We ran r²SCAN with the gap of HSE06, with independent particles on CdZn2O3 (space group Cc) and found that its k_film(193 nm) is 0.40 and its n (film, λ = 193 nm) is 1.93.
We ran r²SCAN with the gap of HSE06, with independent particles on RbTaO₃ (space group R3m) and found that its k_film(193 nm) is 1.17 and its n (film, λ = 193 nm) is 2.35.
We ran r²SCAN, with independent particles on IrPtSb₃ (space group R3̄) and found that its k_film(193 nm) is 2.03, its n (film, λ = 193 nm) is 1.45 and its thickness needed to block 193 nm light to OD 3 is 54 nm.
We ran r²SCAN, with independent particles on MnIr₃Al₂ (space group P3̄m1) and found that its k_film(193 nm) is 1.82, its n (film, λ = 193 nm) is 2.09 and its thickness needed to block 193 nm light to OD 3 is 58 nm.